Calculated properties

We ran r2SCAN on MgHgZn2TeSe3 in Cm, #8 (remark: doubtful) and found that its mean electronic relative permittivity is 6.918 and its long-wavelength refractive index (mean over directions) is 2.630.
When LiGaSe2 in P-4m2, #115 is calculated with PBEsol (remark: doubtful), the mean electronic relative permittivity is 6.207 and the long-wavelength refractive index (mean over directions) is 2.491.
We ran N12 on Mg4SeTe3 in R3m, #160 (lattice fixed to that of Mg4STe3) and found that its mean electronic relative permittivity is 5.380, its long-wavelength refractive index (mean over directions) is 2.319 and its birefringence (extraordinary less ordinary index) is -0.002.
We ran r²SCAN+D3(BJ)-ATM on Te3SeO8 in C2, #5 and found that its mean electronic relative permittivity is 4.922 and its long-wavelength refractive index (mean over directions) is 2.219.
We ran r2SCAN on AlGa2P2Sb in Cm (-1% biaxial strain in the (100) plane) (remark: doubtful) and found that its mean electronic relative permittivity is 10.12 and its long-wavelength refractive index (mean over directions) is 3.181.
When K4SeSO6 in P3m1, #156 (-3% biaxial strain parallel to (0001)) is calculated with BLYP, the mean electronic relative permittivity is 2.554, the long-wavelength refractive index (mean over directions) is 1.598 and the birefringence (extraordinary less ordinary index) is -0.042.
When Au2ZnGeTe2Se2 in P1, #1 is calculated with PBEsol (remark: doubtful), the mean electronic relative permittivity is 13.05 and the long-wavelength refractive index (mean over directions) is 3.613.
When Li2GeF6 in P-31m (on the lattice of Li2SnF6) is calculated with r2SCAN, the mean electronic relative permittivity is 2.055, the long-wavelength refractive index (mean over directions) is 1.434 and the birefringence (extraordinary less ordinary index) is 0.008.
We ran PBEsol on Pb3CdSTe3 in R3m, #160 (remark: doubtful) and found that its mean electronic relative permittivity is 24.52 and its long-wavelength refractive index (mean over directions) is 4.952.
We ran PBEsol on KAgAl2S4 in I-42m, #121 and found that its mean electronic relative permittivity is 4.981, its long-wavelength refractive index (mean over directions) is 2.232 and its birefringence (extraordinary less ordinary index) is 0.103.
We ran HLE16 on LiCa2NTe in P4/mmm, #123 (remark: doubtful) and found that its mean electronic relative permittivity is 5.992 and its long-wavelength refractive index (mean over directions) is 2.448.
When Ba2CdB2O6 in C2/m, #12 (+3% [010] uniaxial strain) is calculated with AM05, the mean electronic relative permittivity is 3.606 and the long-wavelength refractive index (mean over directions) is 1.899.